Q: What does DD-PBE0 on HSE06 geometries give for a technetium dopant on a magnesium site (Tc<sub>Mg</sub>) in B1 MgO (charge +3, spin 1, about D4h symmetry, nucleus: Mg with 6 O at 2.03 to 2.18 Å, 3.06 Å from the atom with the most spin, mean of 8 alike) (remark: the isotropic part lacks core polarization)?
A: The isotropic ²⁵Mg hyperfine coupling a is -0.94 MHz and the axial ²⁵Mg hyperfine coupling b (A∥ = a + 2b) is -0.20 MHz.